Computed values

[HSE06 with independent particles] tetragonal manganese oxide Mn3O4 in I4_1/amd, wavelength: 671: absorption coefficient at 671 nm on HSE06's bands = 0 per μm, electronic permittivity by independent particles on HSE06's bands = 4.40, Abbe number on HSE06's bands = 14.0